[DFT-r2SCAN] low-density amorphous InGaZnO4 (4.75 g/cm³), In atom (bonded to 5 O; 2.51 Å from the defect) at interstitial H (charge -1; as a hydroxyl; nearest metals In at 2.5 Å, Zn at 2.5 Å, In at 2.8 Å, Ga at 2.9 Å and In at 3.0 Å) (remark: not checked against measurements; a learned potential made the glass; metals trap two of the electrons, and in HSE06 such forms are almost never as stable as charge +1; without the cell's charged background, about 0.2 eV higher per unit of positive charge; with the core hole its sign may differ): initial-state In 1s binding energy relative to the average for indium in the defect-free film = -0.12 eV, initial-state In 1s core-level binding energy shift relative to the same atom in the defect-free structure = -0.06 eV